Calculated properties

LuTaO4 (Cmc21, #36); DFT (r2SCAN); G_VRH: 72.90 GPa; isotropic Young's modulus in the Voigt–Reuss–Hill (VRH) scheme: 182.0 GPa; Poisson's ratio (Voigt–Reuss–Hill average): 0.248; longitudinal sound velocity vl (polycrystalline): 4.945 km/s; polycrystalline transverse sound velocity: 2.862 km/s
rock-salt GaTe (Fm-3m); PET-MAD-S 1.6 (machine-learned potential); G_VRH: 29.07 GPa; isotropic Young's modulus in the Voigt–Reuss–Hill (VRH) scheme: 74.24 GPa; elastic tensor component C11: 99.96 GPa; elastic tensor component C12: 33.11 GPa; elastic tensor component C44: 26.49 GPa; Poisson's ratio (Voigt–Reuss–Hill average): 0.277
CoPd2Ni6 (C2/m, #12); PET-OMat-S (machine-learned potential); G_VRH: 79.88 GPa; isotropic Young's modulus in the Voigt–Reuss–Hill (VRH) scheme: 209.3 GPa; Poisson's ratio (Voigt–Reuss–Hill average): 0.310; longitudinal sound velocity vl (polycrystalline): 5.473 km/s; polycrystalline transverse sound velocity: 2.870 km/s; θD from the mean sound velocity: 418.9 K
Au5In (P4/mmm, #123); PET-OMat-S (machine-learned potential); G_VRH: 13.31 GPa; isotropic Young's modulus in the Voigt–Reuss–Hill (VRH) scheme: 38.35 GPa; relative energy E_rel (reference: R32 structure): 18.24 meV/atom; Poisson's ratio (Voigt–Reuss–Hill average): 0.441
NbMn8Co3 (P3m1, #156); SevenNet-0 (machine-learned potential); G_VRH: 45.71 GPa; isotropic Young's modulus in the Voigt–Reuss–Hill (VRH) scheme: 124.9 GPa; elastic tensor component C11: 235.4 GPa; elastic tensor component C12: 113.1 GPa; elastic tensor component C13: 109.4 GPa; elastic tensor component C33: 266.8 GPa
BeZnHgSe3 (Cm); MACE-MPA-0 (machine-learned potential); G_VRH: 26.16 GPa; isotropic Young's modulus in the Voigt–Reuss–Hill (VRH) scheme: 68.30 GPa; Poisson's ratio (Voigt–Reuss–Hill average): 0.305; longitudinal sound velocity vl (polycrystalline): 3.921 km/s; polycrystalline transverse sound velocity: 2.075 km/s; θD from the mean sound velocity: 241.7 K
Ca3LuNP2 (Immm); MACE-MPA-0 (machine-learned potential); G_VRH: 45.51 GPa; isotropic Young's modulus in the Voigt–Reuss–Hill (VRH) scheme: 110.5 GPa; Poisson's ratio (Voigt–Reuss–Hill average): 0.214; longitudinal sound velocity vl (polycrystalline): 5.563 km/s; polycrystalline transverse sound velocity: 3.356 km/s; θD from the mean sound velocity: 395.5 K
Co4Pd3Cu (Immm, #71); MACE-MPA-0 (machine-learned potential); G_VRH: 76.18 GPa; isotropic Young's modulus in the Voigt–Reuss–Hill (VRH) scheme: 199.3 GPa; Poisson's ratio (Voigt–Reuss–Hill average): 0.308; longitudinal sound velocity vl (polycrystalline): 5.266 km/s; polycrystalline transverse sound velocity: 2.772 km/s; θD from the mean sound velocity: 393.0 K
SrHfTeO6 (P312), on the lattice of SrPtTeO6; DFT (r2SCAN); G_VRH: 45.98 GPa; isotropic Young's modulus in the Voigt–Reuss–Hill (VRH) scheme: 122.0 GPa; elastic tensor component C11: 244.5 GPa; elastic tensor component C12: 139.2 GPa; elastic tensor component C13: 70.22 GPa
Sc4IrAu2Zn (R-3m, #166); PET-OMAD-S (machine-learned potential); G_VRH: 40.96 GPa; isotropic Young's modulus in the Voigt–Reuss–Hill (VRH) scheme: 109.5 GPa; elastic tensor component C11: 181.6 GPa; elastic tensor component C12: 85.44 GPa; elastic tensor component C13: 65.89 GPa; elastic tensor component C33: 203.8 GPa
Ag3SnTe4 (Pmn21, #31); SevenNet-l3i5 (machine-learned potential); G_VRH: 9.32 GPa; isotropic Young's modulus in the Voigt–Reuss–Hill (VRH) scheme: 25.74 GPa; Poisson's ratio (Voigt–Reuss–Hill average): 0.381; longitudinal sound velocity vl (polycrystalline): 2.882 km/s; polycrystalline transverse sound velocity: 1.265 km/s; θD from the mean sound velocity: 131.3 K
MgSnF6 (P312, #149); DFT (r2SCAN); G_VRH: 37.21 GPa; isotropic Young's modulus in the Voigt–Reuss–Hill (VRH) scheme: 91.36 GPa; elastic tensor component C11: 83.58 GPa; elastic tensor component C12: 30.76 GPa; elastic tensor component C13: 40.97 GPa
Cd3Hg3TeS3Se2 (Cm, #8); Stillinger-Weber (force field); G_VRH: 25.94 GPa; isotropic Young's modulus in the Voigt–Reuss–Hill (VRH) scheme: 67.36 GPa; Poisson's ratio (Voigt–Reuss–Hill average): 0.298; longitudinal sound velocity vl (polycrystalline): 3.667 km/s; polycrystalline transverse sound velocity: 1.967 km/s; θD from the mean sound velocity: 217.3 K
ScIn3N4 (Pm-3m, #221); DFT (r2SCAN); G_VRH: 114.2 GPa; isotropic Young's modulus in the Voigt–Reuss–Hill (VRH) scheme: 285.8 GPa; elastic tensor component C11: 306.0 GPa; elastic tensor component C12: 134.0 GPa; elastic tensor component C44: 138.1 GPa
PtNi5 (P-62m, #189); SevenNet-0 (machine-learned potential); G_VRH: 65.17 GPa; isotropic Young's modulus in the Voigt–Reuss–Hill (VRH) scheme: 178.0 GPa; elastic tensor component C11: 303.9 GPa; elastic tensor component C12: 189.1 GPa; elastic tensor component C13: 159.5 GPa; elastic tensor component C33: 368.9 GPa
Pt5Cu (P-62m); SevenNet-l3i5 (machine-learned potential); G_VRH: 49.57 GPa; isotropic Young's modulus in the Voigt–Reuss–Hill (VRH) scheme: 137.6 GPa; relative energy E_rel (reference: Cmmm structure): 49.52 meV/atom; Poisson's ratio (Voigt–Reuss–Hill average): 0.388; longitudinal sound velocity vl (polycrystalline): 3.791 km/s; polycrystalline transverse sound velocity: 1.619 km/s